Simulation summary

r2SCAN ΔSCF on r2SCAN+rVV10 geometries gives a surface Al atom (bonded to 3 O, and to Ru of the adsorbate; 0.5 Å above the adsorbate-free surface's top heavy atom) beside intact adsorbed Ru(EtCp)2 on clean α-Al2O3(0001) (adsorbed at an areal density of 0.73/nm²) (remark: its lab check passed, but had no case like this) a core-level Al 2p3/2 binding-energy shift (relative to the substrate's own line) of -0.41 eV, an initial-state part of the Al 2p3/2 shift (relative to the substrate's own line) of -0.21 eV and a final-state (screening) part of the Al 2p3/2 shift (relative to the substrate's own line) of -0.20 eV.